Within r2SCAN meta-GGA, the LiGaSi$_2$O$_6$ clinopyroxene (100) surface (C2/c, no. 15) (terminated by O over O and Si and, on the other side, terminated by O over LiGa) is found to have a mean surface energy of 1.02 J/m², a filled surface states above valence top of 1.02 eV and a mean tensile surface stress averaged over directions of -0.4 N/m. Within r2SCAN with HSE06 band edges, Se vacancy in Cu2In2SeS3 (C2) (in the growth that favours it most) (remark: further charges may be stable) is found to have a formation energy with Fermi level at valence band top (charge 0) of 1.06 eV. the BaOs$_2$P$_2$ (101) surface (I4/mmm, no. 139) (terminated by half a layer of Ba over Os) was studied in r2SCAN meta-GGA, where its surface energy equals 1.62 J/m2. the face-centered cubic cobalt metal (111) surface (terminated by Co over Co) was studied in r2SCAN meta-GGA, where its moment within spheres of topmost atoms (Co) equals 2.00 μB. Mg on In's site in Li2In2SiSe6 (Cc) (site 4a at 0.02 0.4 0.31) was studied in r2SCAN+rVV10 with HSE06 band edges, where its unpaired electrons (charge +1) equals 0.00, its unpaired electrons (charge 0) equals 1 and its unpaired electrons (charge -1) equals 0.00. Within r2SCAN with HSE06 band edges, a magnesium substitutional on aluminum in Ag$_2$Al$_2$TeS$_3$ (C2, no. 5) (in the growth environment that most promotes this defect) (remark: further charges may be stable) is found to have a formation energy with Fermi level at valence band top (charge 0) of 1.51 eV and a formation energy with Fermi level at valence band top (charge -1) of 2.16 eV. Within r2SCAN+rVV10 with HSE06 band edges, a silicon substitutional on arsenic in KLi$_2$AsSe$_4$ (I$\bar{4}$2m, no. 121) (in the growth environment that most promotes this defect) (remark: further charges may be stable) is found to have a formation energy with Fermi level at valence band top (charge +1) of 0.58 eV, a formation energy with Fermi level at valence band top (charge 0) of 0.53 eV and a formation energy with Fermi level at valence band top (charge -1) of 1.44 eV. the La$_4$GeAsSe$_2$ (001) surface (P2/m, no. 10) (terminated by half a layer of AsSe over 2 La) was studied in r2SCAN+rVV10, where its outer atoms move out from slab middle (As) equals -0.26 Å and its outer atoms move out from slab middle (Se) equals -0.21 Å. A neutral vacancy on the oxygen sublattice in YPS (P2$_1$/m, no. 11) (2e (0.99, 0.25, 0.34), O-rich environment) was studied in r2SCAN meta-GGA, where its formation energy equals 5.92 eV. the bismuth ruthenium oxide pyrochlore (110) surface (terminated by BiRuO$_3$ over 2 O and, on the other side, terminated by 2 O over BiRu) was studied in r2SCAN meta-GGA, where its mean surface energy equals 0.97 J/m² and its mean tensile surface stress averaged over directions equals -0.2 N/m. Within r2SCAN+U, the CaV$_2$O$_4$ (110) surface (C222$_1$, no. 20) (terminated by O over 2 V, from the bulk band edges) is found to have an ionization potential of 4.08 eV. Within HSE06 hybrid DFT, a strontium substitutional on gallium in wurtzite gallium mononitride is found to have a zero phonon line (electron capture at charge 0) of 2.24 eV, a relaxation energy (electron capture at charge 0) of 0.65 eV, a mean phonon energy (electron capture at charge 0) of 54 meV, a lower bound on the Huang Rhys factor (electron capture at charge 0) of 12.0, a classical barrier to nonradiative capture (electron capture at charge 0) of 0.98 eV and an emission peak if radiative (electron capture at charge 0) of 1.59 eV. Within r2SCAN with HSE06 band edges, Ca vacancy in SrCa5O6 (C2/m) (site 4g at 0 0.33 0) is found to have a unpaired electrons (charge -1) of 1 and a unpaired electrons (charge -2) of 0.00. Experimentally, AlN (hexagonal, P63mc) has a cohesive energy of 5.8 eV per atom (atomization energy from thermochemical data at 298 K). Experimentally, AlN (phase not stated) has a density of 3.26 g/cm³ (298 K, hexagonal). 4H-AlN (P63mc) was studied in r2SCAN meta-GGA, where its energy above hull equals 13 meV/atom, its cohesive energy equals 5.81 eV/atom and its density equals 3.27 g/cm³. Within r2SCAN with HSE06 band edges, a fluorine substitutional on oxygen in Sn$_7$GeO$_{16}$ (Immm, no. 71) (at fractional coordinates (0, 0.19, 0.38), position 8l) is found to have a transition level above valence band (+1/0) of 2.81 eV and a transition level below conduction band (+1/0) of 0.02 eV. Within r2SCAN with HSE06 band edges, Li on Zn's site in Cd3ZnO4 (Pmn21) is found to have a transition level above valence band (+1/-1) of 0.25 eV and a transition level below conduction band (+1/-1) of 1.05 eV. HfS$_2$Cl$_2$ (C2/m, no. 12) was studied in r2SCAN+rVV10, where its exfoliation energy equals 14.7 meV/Å², its exfoliation energy equals 55 meV/atom and its layer ionisation energy equals 6.40 eV. Within r2SCAN meta-GGA, a neutral O vacancy in Pb3O4 (P42/mbc) (site 8h at 0.09 0.63 0, O-rich) is found to have a unrelaxed formation energy of 3.23 eV and a change of net moment of 0.0 μB. Within r2SCAN meta-GGA, the monoclinic silicon diphosphate (110) surface (terminated by O over half a layer of O, O, PO, PO, half a layer of O and O, from the bulk band edges) is found to have an ionization potential of 11.14 eV. A statistically disordered mixed crystal of W$_{0.5}$Ta$_{0.5}$ (Im$\bar{3}$m, no. 229) was studied in r2SCAN meta-GGA, where its mixing energy equals -72.1 meV/atom, its interaction parameter equals -0.288 eV per shared site, its density equals 18.01 g/cm³ and its volume above Vegard's law equals -0.8 %. A vacancy on the indium sublattice in indium digermanate (Fd$\bar{3}$m, no. 227) was studied in r2SCAN with HSE06 band edges, where its transition level above valence band (+3/+2) equals 0.30 eV, its transition level below conduction band (+3/+2) equals 2.79 eV, its transition level above valence band (-2/-3) equals 1.49 eV and its transition level below conduction band (-2/-3) equals 1.59 eV. Within r2SCAN meta-GGA, a neutral vacancy on the iridium sublattice in Ru$_7$IrO$_{16}$ (Immm, no. 71) (in the iridium-rich limit) is found to have a unrelaxed formation energy of 5.45 eV and a change of net moment of 1.1 μB. Within r2SCAN with HSE06 band edges, a nitrogen substitutional on germanium in CaMgGe (Pnma, no. 62) (in the growth environment that most promotes this defect) (remark: further charges may be stable) is found to have a formation energy with Fermi level in mid gap of 1.73 eV. the half-Heusler DyPtSb (100) surface (terminated by half a layer of Pt over DySb) was studied in r2SCAN meta-GGA, where its work function equals 3.75 eV.